Relaxed structures from a DFT study of Cu on Ga's site next to Si on As's site in GaAs (F-43m)

They can include metastable forms and reference structures, such as a clean host or a free molecule. Learned potentials proposed many of the starting structures, and made any amorphous part.

A periodic cell (As127CuGa127Si, charge -1), relaxed in HSE06:
256
Lattice="-11.3671 11.3671 11.3671 11.3671 -11.3671 11.3671 11.3671 11.3671 -11.3671" pbc="T T T"
Cu 11.298 11.298 -11.298
Ga 11.419 8.588 -8.589
Ga 8.588 11.42 -8.588
As 7.11 7.11 -7.11
As 12.79 7.126 -7.126
As 9.966 9.966 -7.142
As 7.126 12.79 -7.126
Ga 5.684 5.684 -5.684
Ga 11.37 5.7 -5.7
Ga 8.542 8.542 -5.711
Ga 5.699 11.37 -5.7
As 7.086 4.254 -4.254
As 12.786 4.271 -4.271
As 4.254 7.086 -4.254
As 9.942 7.109 -4.273
As 7.109 9.942 -4.273
As 4.271 12.786 -4.271
Ga 5.649 2.828 -2.828
Ga 11.367 2.846 -2.846
Ga 17.061 2.835 -2.835
Ga 2.828 5.649 -2.828
Ga 8.517 5.683 -2.849
Ga 14.21 5.681 -2.841
Ga 5.683 8.517 -2.849
Ga 11.366 8.526 -2.848
Ga 2.846 11.367 -2.846
Ga 8.526 11.366 -2.848
Ga 5.681 14.21 -2.841
Ga 2.835 17.061 -2.835
Si 1.359 1.358 -1.358
As 7.096 1.418 -1.418
As 12.788 1.422 -1.422
As 18.49 1.423 -1.424
As 4.21 4.21 -1.388
As 9.943 4.264 -1.426
As 15.631 4.261 -1.422
As 1.418 7.096 -1.418
As 7.089 7.088 -1.421
As 12.786 7.105 -1.424
As 4.264 9.943 -1.426
As 9.941 9.941 -1.423
As 1.422 12.788 -1.422
As 7.106 12.786 -1.424
As 4.261 15.631 -1.422
As 1.423 18.49 -1.424
Ga 5.668 -0.004 0.004
Ga 11.368 -0.002 0.002
Ga 17.068 0.008 -0.008
Ga 2.749 2.749 0.047
Ga 8.52 2.84 -0.005
Ga 14.213 2.839 0
Ga -0.004 5.668 0.004
Ga 5.656 5.656 -0.001
Ga 11.366 5.683 -0.003
Ga 2.84 8.52 -0.005
Ga 8.516 8.516 -0.003
Ga -0.002 11.368 0.002
Ga 5.683 11.366 -0.003
Ga 11.365 11.365 -0.001
Ga 2.839 14.213 0
Ga 0.008 17.068 -0.008
As 1.47 -1.34 1.34
As -1.34 1.469 1.34
As 7.102 -1.423 1.423
As 12.79 -1.426 1.426
As 18.509 -1.401 1.401
As 4.276 1.42 1.449
As 9.944 1.419 1.417
As 15.635 1.418 1.42
As 1.42 4.275 1.449
As 7.104 4.26 1.42
As 12.787 4.259 1.416
As -1.423 7.102 1.423
As 4.26 7.104 1.42
As 9.945 7.104 1.418
As 1.419 9.944 1.417
As 7.104 9.945 1.418
As -1.426 12.79 1.426
As 4.259 12.787 1.416
As 1.419 15.635 1.42
As -1.402 18.509 1.401
Ga 5.686 -2.848 2.848
Ga 17.078 -2.825 2.825
Ga 2.857 -0.029 2.843
Ga 8.524 -0.003 2.841
Ga 14.215 -0.001 2.841
Ga 5.691 2.839 2.849
Ga 11.367 2.836 2.837
Ga 17.051 2.846 2.844
Ga -0.029 2.856 2.843
Ga -2.848 5.686 2.848
Ga 2.839 5.691 2.849
Ga 8.523 5.681 2.837
Ga 14.206 5.681 2.838
Ga -0.003 8.524 2.841
Ga 5.682 8.523 2.837
Ga 11.364 8.526 2.843
Ga 2.836 11.367 2.837
Ga 8.526 11.364 2.843
Ga -0.001 14.215 2.841
Ga 5.681 14.206 2.838
Ga -2.825 17.078 2.825
Ga 2.846 17.051 2.843
Ga 11.37 -2.851 2.851
Ga -2.851 11.37 2.851
As 1.424 1.424 4.244
As 7.11 -4.267 4.267
As 12.788 -4.279 4.279
As 4.28 -1.426 4.281
As 9.949 -1.422 4.263
As 15.64 -1.425 4.258
As 7.112 1.419 4.27
As 12.79 1.419 4.261
As -1.426 4.28 4.281
As 4.263 4.263 4.264
As 9.945 4.255 4.255
As 15.627 4.263 4.264
As -4.267 7.11 4.266
As 1.419 7.112 4.27
As 7.1 7.1 4.257
As 12.786 7.096 4.255
As -1.422 9.949 4.263
As 4.255 9.945 4.255
As 9.944 9.944 4.265
As -4.279 12.788 4.278
As 1.419 12.79 4.261
As 7.096 12.786 4.255
As -1.425 15.64 4.258
As 4.263 15.627 4.264
Ga 5.684 -5.686 5.686
Ga 11.368 -5.712 5.712
Ga 2.846 -2.844 5.683
Ga 8.53 -2.844 5.685
Ga 14.216 -2.85 5.684
Ga 0.008 0.008 5.666
Ga 5.693 -0.003 5.693
Ga 11.37 -0.001 5.684
Ga -2.844 2.846 5.683
Ga 2.835 2.835 5.673
Ga 8.529 2.839 5.686
Ga 14.208 2.843 5.686
Ga -5.686 5.684 5.686
Ga -0.003 5.692 5.693
Ga 5.681 5.681 5.683
Ga 11.364 5.674 5.674
Ga -2.844 8.53 5.685
Ga 2.839 8.529 5.686
Ga 8.519 8.519 5.681
Ga 14.206 8.518 5.676
Ga -5.711 11.368 5.711
Ga -0.001 11.37 5.684
Ga 5.674 11.364 5.674
Ga 11.363 11.363 5.699
Ga -2.85 14.216 5.684
Ga 2.843 14.208 5.686
Ga 8.518 14.206 5.677
As 7.103 -7.104 7.104
As 4.263 -4.264 7.107
As 9.947 -4.264 7.107
As 1.418 -1.42 7.099
As 7.112 -1.422 7.112
As 12.793 -1.424 7.102
As -1.42 1.418 7.099
As 4.261 1.421 7.103
As 9.951 1.42 7.108
As -4.264 4.262 7.107
As 1.421 4.261 7.103
As 7.103 4.26 7.104
As 12.788 4.264 7.106
As -7.104 7.103 7.104
As -1.422 7.112 7.112
As 4.26 7.103 7.104
As 9.941 7.086 7.087
As -4.263 9.947 7.107
As 7.086 9.941 7.087
As 12.786 9.918 7.092
As 1.42 9.951 7.108
As -1.424 12.793 7.102
As 4.264 12.788 7.106
As 9.918 12.786 7.092
As 12.755 -7.158 7.158
As -7.157 12.755 7.157
Ga 8.518 -5.677 8.528
Ga 5.681 -2.838 8.528
Ga 11.372 -2.847 8.527
Ga 2.839 0 8.521
Ga 8.53 0 8.531
Ga 0 2.839 8.521
Ga 5.681 2.841 8.524
Ga 11.367 2.846 8.528
Ga -2.838 5.681 8.528
Ga 2.841 5.681 8.524
Ga 8.523 5.684 8.521
Ga -5.676 8.518 8.528
Ga 0 8.53 8.531
Ga 5.684 8.523 8.521
Ga 11.337 8.524 8.511
Ga 8.523 11.337 8.511
Ga -2.847 11.372 8.527
Ga 2.846 11.367 8.528
Ga 11.32 -8.619 8.618
Ga -8.618 11.32 8.618
As 9.918 -7.092 9.948
As 7.096 -4.255 9.948
As 4.259 -1.416 9.947
As 9.949 -1.423 9.948
As 1.422 1.422 9.946
As 7.105 1.423 9.948
As -1.416 4.259 9.947
As 4.271 4.271 9.948
As 9.947 4.268 9.948
As -4.255 7.096 9.948
As 1.423 7.105 9.948
As 7.125 7.125 9.944
As -7.091 9.918 9.947
As -1.423 9.949 9.948
As 4.268 9.947 9.948
As 10.027 10.027 9.899
Ga 8.588 8.588 11.313
Ga 8.523 -8.511 11.396
Ga 5.674 -5.675 11.37
Ga 2.836 -2.837 11.367
Ga 8.526 -2.843 11.37
Ga 5.683 0.003 11.368
Ga -2.837 2.836 11.367
Ga 2.846 2.846 11.367
Ga 8.526 2.848 11.368
Ga -5.674 5.674 11.37
Ga 0.003 5.683 11.368
Ga 5.699 5.699 11.364
Ga -8.51 8.523 11.396
Ga -2.843 8.526 11.37
Ga 2.848 8.526 11.368
As 7.086 -7.087 12.793
As 4.255 -4.255 12.789
As 1.419 -1.418 12.79
As 7.104 -1.418 12.789
As -1.418 1.419 12.79
As 4.264 1.425 12.791
As -4.255 4.255 12.789
As 1.426 4.264 12.791
As 7.109 4.273 12.792
As -7.087 7.086 12.793
As -1.418 7.104 12.789
As 4.273 7.109 12.792
Ga 5.681 -2.837 14.211
Ga 2.84 0.005 14.214
Ga 0.005 2.84 14.214
Ga 5.683 2.849 14.217
Ga -2.837 5.681 14.211
Ga 2.849 5.682 14.217
As 4.26 -1.42 15.631
As 1.418 1.418 15.638
As -1.42 4.26 15.631
As 4.254 4.254 15.648
Ga 2.828 2.828 17.085

A periodic cell (As127CuGa127Si, charge -2, net moment 1 μB), relaxed in HSE06:
256
Lattice="-11.3671 11.3671 11.3671 11.3671 -11.3671 11.3671 11.3671 11.3671 -11.3671" pbc="T T T"
Cu 11.342 11.342 -11.344
Ga 11.429 8.576 -8.576
Ga 8.575 11.429 -8.575
As 7.111 7.111 -7.111
As 12.788 7.111 -7.111
As 9.959 9.959 -7.14
As 7.111 12.788 -7.111
Ga 5.688 5.688 -5.688
Ga 11.374 5.691 -5.691
Ga 8.544 8.544 -5.711
Ga 5.691 11.374 -5.691
As 7.094 4.259 -4.259
As 12.788 4.264 -4.264
As 4.259 7.094 -4.259
As 9.945 7.109 -4.272
As 7.109 9.945 -4.272
As 4.263 12.788 -4.263
Ga 8.522 5.686 -2.85
Ga 5.686 8.521 -2.85
Ga 5.653 2.838 -2.838
Ga 11.367 2.842 -2.842
Ga 17.069 2.83 -2.83
Ga 2.838 5.653 -2.838
Ga 14.213 5.68 -2.839
Ga 11.368 8.527 -2.85
Ga 2.842 11.367 -2.842
Ga 8.527 11.368 -2.85
Ga 5.679 14.213 -2.839
Ga 2.83 17.069 -2.83
As 7.091 1.42 -1.42
As 12.79 1.421 -1.421
As 18.497 1.421 -1.421
As 4.233 4.233 -1.395
As 9.943 4.263 -1.424
As 15.635 4.26 -1.42
As 1.42 7.091 -1.42
As 7.1 7.1 -1.422
As 12.787 7.105 -1.423
As 4.263 9.943 -1.424
As 9.946 9.946 -1.424
As 1.42 12.79 -1.42
As 7.105 12.787 -1.423
As 4.26 15.635 -1.42
As 1.421 18.497 -1.42
Si 1.347 1.346 -1.346
Ga 5.657 -0.003 0.003
Ga 11.367 -0.001 0.001
Ga 17.076 0.005 -0.005
Ga 2.753 2.753 -0.021
Ga 8.515 2.839 -0.006
Ga 14.216 2.839 0.001
Ga -0.003 5.657 0.003
Ga 5.667 5.667 -0.012
Ga 11.365 5.683 -0.003
Ga 2.839 8.515 -0.006
Ga 8.522 8.522 -0.005
Ga -0.001 11.367 0.001
Ga 5.683 11.365 -0.003
Ga 2.839 14.215 0.001
Ga 0.005 17.076 -0.005
As 1.424 -1.357 1.357
As 7.099 -1.421 1.421
As 12.791 -1.421 1.421
As 18.507 -1.408 1.408
As -1.358 1.424 1.357
As 4.259 1.425 1.433
As 9.942 1.419 1.417
As 15.638 1.42 1.42
As 1.424 4.258 1.433
As 7.1 4.26 1.419
As 12.788 4.26 1.417
As -1.421 7.099 1.421
As 4.26 7.1 1.419
As 9.945 7.104 1.419
As 1.419 9.942 1.417
As 7.104 9.945 1.419
As -1.421 12.791 1.421
As 4.26 12.788 1.417
As 1.42 15.638 1.42
As -1.408 18.507 1.408
Ga 5.683 -2.848 2.848
Ga 11.372 -2.845 2.845
Ga 17.078 -2.823 2.823
Ga 2.84 -0.039 2.821
Ga 8.521 -0.005 2.841
Ga 14.217 0.001 2.84
Ga -0.039 2.839 2.821
Ga 5.679 2.829 2.837
Ga 11.365 2.837 2.837
Ga 17.054 2.848 2.846
Ga -2.848 5.683 2.848
Ga 2.829 5.678 2.837
Ga 8.52 5.679 2.835
Ga 14.205 5.684 2.842
Ga -0.005 8.521 2.841
Ga 5.679 8.52 2.835
Ga 11.362 8.526 2.846
Ga -2.845 11.372 2.845
Ga 2.837 11.365 2.837
Ga 8.526 11.362 2.846
Ga 0.001 14.217 2.84
Ga 5.684 14.204 2.841
Ga -2.823 17.078 2.823
Ga 2.848 17.054 2.846
As 1.421 1.421 4.237
As 7.11 -4.267 4.267
As 12.789 -4.267 4.267
As 4.274 -1.423 4.274
As 9.948 -1.422 4.263
As 15.639 -1.422 4.258
As 7.108 1.419 4.267
As 12.79 1.42 4.262
As -1.423 4.274 4.274
As 4.26 4.26 4.258
As 9.944 4.256 4.256
As 15.626 4.265 4.265
As -4.267 7.11 4.267
As 1.419 7.108 4.267
As 7.1 7.1 4.257
As 12.786 7.1 4.26
As -1.422 9.948 4.263
As 4.256 9.944 4.256
As 9.946 9.946 4.268
As -4.267 12.789 4.267
As 1.42 12.79 4.262
As 7.1 12.786 4.259
As -1.422 15.639 4.258
As 4.265 15.626 4.265
Ga 5.689 -5.69 5.69
Ga 11.379 -5.701 5.701
Ga 2.848 -2.846 5.68
Ga 8.532 -2.847 5.689
Ga 14.218 -2.846 5.681
Ga 0.005 0.005 5.658
Ga 5.689 -0.007 5.688
Ga 11.37 -0.002 5.685
Ga -2.846 2.848 5.68
Ga 2.83 2.83 5.665
Ga 8.526 2.837 5.683
Ga 14.206 2.846 5.688
Ga -5.69 5.689 5.69
Ga -0.007 5.689 5.688
Ga 5.677 5.677 5.678
Ga 11.36 5.679 5.678
Ga -2.847 8.532 5.688
Ga 2.837 8.526 5.683
Ga 8.519 8.519 5.684
Ga 14.196 8.53 5.689
Ga -5.701 11.379 5.701
Ga -0.002 11.37 5.684
Ga 5.679 11.36 5.678
Ga 11.364 11.364 5.71
Ga -2.846 14.218 5.681
Ga 2.846 14.206 5.688
Ga 8.53 14.196 5.689
As 7.109 -7.107 7.107
As 12.762 -7.134 7.134
As 4.265 -4.265 7.108
As 9.949 -4.268 7.107
As 1.42 -1.42 7.096
As 7.111 -1.423 7.111
As 12.791 -1.425 7.104
As -1.42 1.42 7.096
As 4.26 1.42 7.099
As 9.95 1.421 7.108
As -4.265 4.265 7.108
As 1.42 4.26 7.099
As 7.102 4.259 7.102
As 12.787 4.268 7.107
As -7.107 7.109 7.107
As -1.423 7.111 7.111
As 4.259 7.102 7.102
As 9.944 7.093 7.093
As -4.267 9.949 7.107
As 1.421 9.95 7.107
As 7.093 9.944 7.093
As 12.791 9.934 7.109
As -7.134 12.762 7.134
As -1.424 12.791 7.104
As 4.268 12.787 7.107
As 9.933 12.791 7.109
Ga 8.53 -5.689 8.538
Ga 11.373 -2.852 8.528
Ga 5.684 -2.841 8.53
Ga 2.839 -0.001 8.519
Ga 8.53 -0.002 8.53
Ga -0.001 2.839 8.519
Ga 5.679 2.839 8.521
Ga 11.366 2.848 8.528
Ga -2.841 5.684 8.53
Ga 2.839 5.679 8.521
Ga 8.521 5.687 8.519
Ga -5.688 8.53 8.538
Ga -0.002 8.53 8.53
Ga 5.687 8.521 8.519
Ga 11.328 8.545 8.528
Ga 8.545 11.328 8.527
Ga -2.852 11.373 8.528
Ga 2.849 11.366 8.528
Ga 11.388 -8.615 8.614
Ga -8.614 11.388 8.614
As 9.934 -7.109 9.943
As 7.1 -4.26 9.948
As 4.26 -1.417 9.946
As 9.95 -1.425 9.948
As 1.42 1.42 9.945
As 7.105 1.423 9.947
As -1.417 4.26 9.946
As 4.263 4.263 9.946
As 9.948 4.271 9.948
As -4.259 7.1 9.948
As 1.423 7.105 9.947
As 7.111 7.111 9.946
As -7.108 9.934 9.943
As -1.425 9.95 9.948
As 4.271 9.948 9.947
As 10.009 10.009 9.943
Ga 8.575 8.575 11.305
Ga 8.546 -8.527 11.406
Ga 5.679 -5.678 11.374
Ga 2.837 -2.837 11.369
Ga 8.526 -2.846 11.372
Ga -0.001 -0.001 11.367
Ga 5.683 0.003 11.369
Ga -2.837 2.837 11.369
Ga 2.842 2.842 11.367
Ga 8.527 2.85 11.366
Ga -5.678 5.679 11.374
Ga 0.003 5.683 11.369
Ga 5.691 5.691 11.36
Ga -8.527 8.546 11.406
Ga -2.846 8.526 11.372
Ga 2.85 8.527 11.366
As 7.093 -7.093 12.79
As 4.256 -4.256 12.79
As 1.419 -1.417 12.792
As 7.104 -1.419 12.789
As -1.417 1.419 12.792
As 4.263 1.424 12.792
As -4.256 4.256 12.79
As 1.424 4.263 12.792
As 7.109 4.272 12.79
As -7.093 7.093 12.79
As -1.419 7.104 12.789
As 4.272 7.109 12.79
Ga 5.679 -2.835 14.214
Ga 2.839 0.006 14.219
Ga 0.006 2.839 14.219
Ga 5.686 2.85 14.213
Ga -2.835 5.679 14.214
Ga 2.85 5.686 14.213
As 4.26 -1.419 15.635
As 1.419 1.42 15.643
As -1.419 4.26 15.635
As 4.259 4.259 15.64
Ga 2.838 2.838 17.081

A periodic cell (As127CuGa127Si, charge -3), relaxed in HSE06:
256
Lattice="-11.3671 11.3671 11.3671 11.3671 -11.3671 11.3671 11.3671 11.3671 -11.3671" pbc="T T T"
As 12.787 7.102 -7.102
As 9.95 9.95 -7.138
As 7.102 12.787 -7.102
Ga 5.695 5.695 -5.695
Ga 8.543 8.543 -5.711
Ga 11.365 11.365 -5.717
As 7.109 4.267 -4.268
As 12.791 4.258 -4.258
As 4.267 7.109 -4.268
As 9.949 7.109 -4.272
As 7.109 9.949 -4.272
As 4.258 12.791 -4.258
Ga 5.678 2.849 -2.851
Ga 2.849 5.678 -2.851
Ga 11.37 8.528 -2.851
Ga 8.528 11.37 -2.851
Ga 11.371 2.838 -2.838
Ga 17.071 2.823 -2.816
Ga 8.531 5.69 -2.85
Ga 14.213 5.68 -2.835
Ga 5.69 8.531 -2.85
Ga 2.838 11.371 -2.838
Ga 5.68 14.213 -2.835
Ga 2.823 17.071 -2.816
As 1.37 1.37 -1.366
As 7.093 1.42 -1.421
As 12.794 1.418 -1.419
As 4.275 4.275 -1.422
As 9.945 4.263 -1.422
As 15.632 4.263 -1.418
As 1.42 7.093 -1.421
As 7.113 7.113 -1.424
As 12.786 7.107 -1.421
As 4.263 9.945 -1.422
As 9.949 9.949 -1.424
As 1.418 12.794 -1.419
As 7.107 12.786 -1.421
As 4.263 15.632 -1.418
Ga 2.811 2.811 -0.068
Ga 11.369 0 0
Ga 17.092 0.002 0.002
Ga 8.516 2.839 -0.005
Ga 14.217 2.84 0.007
Ga 19.917 2.794 0.049
Ga 5.688 5.688 -0.011
Ga 11.366 5.685 0.002
Ga 17.05 5.681 0.012
Ga 2.839 8.516 -0.005
Ga 8.53 8.53 0
Ga 0 11.369 0
Ga 5.685 11.366 0.002
Ga 2.84 14.218 0.007
Ga 0.002 17.092 0.002
Ga 5.681 17.05 0.012
Ga 2.794 19.917 0.049
As 1.37 -1.366 1.37
As 7.093 -1.421 1.42
As 12.794 -1.419 1.418
As -1.366 1.37 1.37
As 4.231 1.415 1.415
As 9.942 1.417 1.417
As 15.639 1.42 1.42
As 1.415 4.232 1.415
As 7.097 4.259 1.418
As 12.788 4.263 1.422
As -1.421 7.093 1.42
As 4.259 7.097 1.418
As 9.945 7.105 1.425
As 1.417 9.942 1.417
As 7.105 9.945 1.425
As -1.419 12.794 1.418
As 4.263 12.788 1.422
As 1.42 15.64 1.42
Ga 5.678 -2.851 2.849
Ga 11.371 -2.838 2.838
Ga 17.071 -2.816 2.823
Ga 2.811 -0.068 2.811
Ga 8.516 -0.005 2.839
Ga 14.217 0.007 2.84
Ga 19.917 0.049 2.794
Ga -0.068 2.811 2.811
Ga 5.66 2.822 2.822
Ga 11.362 2.837 2.837
Ga 17.054 2.848 2.848
Ga -2.851 5.678 2.849
Ga 2.822 5.66 2.822
Ga 8.516 5.678 2.84
Ga -0.005 8.516 2.839
Ga 5.678 8.516 2.84
Ga -2.838 11.371 2.838
Ga 2.837 11.362 2.837
Ga 0.007 14.218 2.84
Ga -2.816 17.071 2.823
Ga 2.848 17.054 2.848
Ga 0.049 19.917 2.794
Ga 14.202 5.692 2.851
Ga 11.36 8.53 2.858
Ga 8.53 11.36 2.858
Ga 5.692 14.202 2.851
As 1.415 1.415 4.232
As 7.109 -4.268 4.267
As 12.791 -4.258 4.258
As 4.275 -1.422 4.275
As 9.945 -1.422 4.263
As 15.632 -1.418 4.263
As 7.097 1.418 4.259
As 12.788 1.422 4.263
As -1.422 4.275 4.275
As 4.254 4.254 4.254
As 9.944 4.254 4.254
As 15.625 4.267 4.267
As -4.268 7.109 4.267
As 1.418 7.097 4.259
As 7.101 7.101 4.261
As 12.785 7.108 4.272
As -1.422 9.945 4.263
As 4.254 9.944 4.254
As 9.946 9.946 4.281
As -4.258 12.791 4.258
As 1.422 12.788 4.263
As 7.108 12.785 4.272
As -1.418 15.632 4.263
As 4.267 15.625 4.267
Ga 5.695 -5.695 5.695
Ga 2.849 -2.851 5.678
Ga 8.531 -2.85 5.69
Ga 14.213 -2.835 5.68
Ga 5.688 -0.011 5.688
Ga 11.366 0.002 5.685
Ga 17.05 0.012 5.681
Ga -2.851 2.849 5.678
Ga 2.822 2.822 5.66
Ga 8.516 2.84 5.678
Ga 14.202 2.851 5.692
Ga -5.695 5.695 5.695
Ga -0.011 5.688 5.688
Ga 5.675 5.675 5.675
Ga 11.346 5.687 5.687
Ga -2.85 8.531 5.69
Ga 2.84 8.516 5.678
Ga 8.517 8.517 5.707
Ga 5.687 11.346 5.687
Ga 0.002 11.366 5.685
Ga -2.835 14.213 5.68
Ga 2.851 14.202 5.692
Ga 0.012 17.05 5.681
As 12.787 -7.103 7.102
As 4.267 -4.268 7.109
As 9.949 -4.272 7.109
As 1.42 -1.421 7.093
As 7.113 -1.424 7.113
As 12.786 -1.421 7.107
As -1.421 1.42 7.093
As 4.259 1.418 7.097
As 9.945 1.425 7.105
As -4.268 4.267 7.109
As 1.418 4.259 7.097
As 7.101 4.261 7.101
As 12.785 4.272 7.108
As -1.424 7.113 7.113
As 4.261 7.101 7.101
As 9.96 7.106 7.106
As 15.619 7.111 7.111
As -4.272 9.949 7.109
As 1.425 9.945 7.105
As 12.779 9.936 7.131
As 7.106 9.96 7.106
As -7.103 12.787 7.102
As -1.421 12.786 7.107
As 4.272 12.785 7.108
As 9.936 12.779 7.131
As 7.111 15.619 7.111
Ga 8.543 -5.711 8.543
Ga 11.37 -2.851 8.528
Ga 5.69 -2.85 8.531
Ga 2.839 -0.005 8.516
Ga 8.53 0 8.53
Ga -0.005 2.839 8.516
Ga 5.678 2.84 8.516
Ga 11.36 2.858 8.53
Ga -2.85 5.69 8.531
Ga 2.84 5.678 8.516
Ga 8.517 5.707 8.517
Ga -5.711 8.543 8.543
Ga 0 8.53 8.53
Ga 5.707 8.517 8.517
Ga -2.851 11.37 8.528
Ga 2.858 11.36 8.53
Ga 11.257 8.614 8.614
Ga 8.614 11.257 8.614
As 7.109 -4.272 9.949
As 4.263 -1.421 9.945
As 9.949 -1.424 9.949
As 1.417 1.417 9.942
As 7.105 1.425 9.945
As -1.422 4.263 9.945
As 4.254 4.254 9.944
As 9.946 4.281 9.946
As -4.272 7.109 9.949
As 1.425 7.105 9.945
As 12.779 7.131 9.936
As -1.424 9.949 9.949
As 4.281 9.946 9.946
As 7.131 12.779 9.936
As 9.95 -7.138 9.95
As 7.106 7.106 9.96
As -7.138 9.95 9.95
Si 10.05 10.05 10.05
Ga 5.687 5.687 11.346
Ga 8.614 8.614 11.257
Ga 11.365 -5.717 11.365
Ga 8.528 -2.851 11.37
Ga 2.838 -2.838 11.371
Ga 0 0 11.369
Ga 5.685 0.002 11.366
Ga -2.838 2.838 11.371
Ga 2.837 2.837 11.362
Ga 8.53 2.858 11.36
Ga 0.002 5.685 11.366
Ga -2.851 8.528 11.37
Ga 2.857 8.53 11.36
Ga -5.717 11.365 11.365
Cu 11.361 11.361 11.361
As 7.102 -7.102 12.787
As 4.258 -4.258 12.791
As 1.418 -1.419 12.794
As 7.107 -1.421 12.786
As -1.419 1.418 12.794
As 4.263 1.422 12.788
As -4.258 4.258 12.791
As 1.422 4.263 12.788
As 7.108 4.272 12.785
As -7.103 7.102 12.787
As -1.421 7.107 12.786
As 4.272 7.108 12.785
As 9.936 7.131 12.779
As 7.131 9.936 12.779
Ga 5.68 -2.835 14.213
Ga 2.84 0.007 14.218
Ga 0.007 2.84 14.218
Ga 5.692 2.851 14.202
Ga -2.835 5.68 14.213
Ga 2.851 5.692 14.202
As 4.263 -1.418 15.632
As 1.42 1.42 15.639
As -1.418 4.263 15.632
As 4.267 4.267 15.625
As 7.111 7.111 15.619
Ga 2.823 -2.816 17.071
Ga 0.002 0.002 17.092
Ga 5.681 0.012 17.05
Ga -2.816 2.823 17.071
Ga 2.848 2.848 17.055
Ga 0.012 5.681 17.05
Ga 2.794 0.049 19.917
Ga 0.049 2.794 19.917
